wurtzite Al0.67Sc0.33N(0001) capacitor with short-circuited Al(111) electrodes, 8 cation planes thick, ordered alloy with zigzag chains of the rarer cation, fcc Al strained to fit the film, abrupt single-domain model, with 2/3 N added for each outermost cation at its top interface, polarized away from the top interface by r2SCAN+rVV10 (remark: not checked against measurements; an electrode reconstructed; an electrode reconstructed in the reference capacitor) -> shift of the top interface's electron barrier from the stoichiometric interface's -0.01 eV